Computed values

At the BEEF-vdW level, a neutral missing Pd atom in Ni9Pd2Co (P4/mmm, tetragonal) (48 atoms/cell) shows a DOS within ~0.4 eV of E_F of 1.410 states/eV per atom, a spin polarization P close to the Fermi level of -69.69 %, a cell spin magnetic moment of 32.24 μB and a maximum local spin moment of 1.839 μB.

According to r²SCAN, the (110) surface of Ir4Rh5 (I4/mmm) (11.4 Å film) has a work function of 5.46 eV.

At the GGA-PBEsol level, a P-on-Te substitution in CaGeTe2 (R-3m, rhombohedral) (sublattice concentration 1/14) shows a calculated maximum gap around the Fermi energy of 1.427 eV and a calculated energy gap between occupied and unoccupied states of 0.000 eV.

At the HSE level, Rb2RuI6 (Fm-3m) shows a maximum local spin moment of 1.720 μB.

At the r²SCAN+SOC level, a Mg-on-Ag substitution (site 4 of 5) in Al4CuAg5 (Pm, monoclinic) (sublattice concentration 1/20) shows a DOS within ~0.4 eV of E_F of 0.246 states/eV per atom.

According to r²SCAN, Cu4Ge2Se5S (P1, triclinic) has a mean nearest-neighbour (NN) distance of sulfur for a coordination number of 4 of 2.331 Å.

At the HSE level, Ag substituting for Pt in PtAu2Zn (I-4m2) (1 in 8) shows a DOS within ~0.4 eV of E_F of 0.207 states/eV per atom.

At the r²SCAN level, a (001)-oriented surface of Ba2P (Fd-3m, cubic) (6.6 Å thin film) shows a ⟨d_NN⟩ of 3.096 Å, a geometric slab thickness excluding atomic radii of 3.396 Å and a smallest interatomic separation of 3.084 Å.